* TaWS₄ in P6̄m2, hexagonal, neutral sulfur monovacancy (V_S) (next to 3 Ta), calculated in a cell of 24 atoms: r2SCAN+D3(BJ) mean outward displacement of first-shell atoms from the defect site 0.161 Å, maximum change in position of a host atom 0.357 Å